Simulation summary

Within r²SCAN, Sr2Ni3Ge2 (space group Pmma) is found to have a maximum ρλ over the transport axes of 121 ×10⁻¹⁶ Ω m².